{"formula": "(111)-oriented Bi3 Sr1 surface", "sg": "Pm-3m", "case": "8.6 Å film", "xc": "revPBE+D3(BJ)", "density of states within about 0.2 eV of the Fermi level [states/eV per atom]": 0.608}